Heusler MnNi2Ge (space group Fm-3m), at 7.5 GPa | SCAN | electronic density of states near the Fermi level (within about 0.2 eV): 0.516 states/eV per atom | average Fermi velocity: 5.188 10⁵ m/s | spin polarisation near the Fermi level: -18.40 % | maximum local spin moment: 3.725 μ_B
RuNiSi4 (space group R-3m) | r²SCAN+rVV10 | electronic density of states near the Fermi level (within about 0.2 eV): 0.326 states/eV per atom